{"formula": "an N vacancy near the interface of SiO2 on Si3N4", "case": "3.1 Å into the amorphous Si3N4 from interface 1, at a site bonded to 3 Si", "xc": "HISS", "remark": "one site in one model; not converged with the cell's size; the same calculation in HSE06 missed its lab check", "thermodynamic charge-state transition energy (-1/-3) measured from the valence band top of amorphous Si3N4 [eV]": 3.94}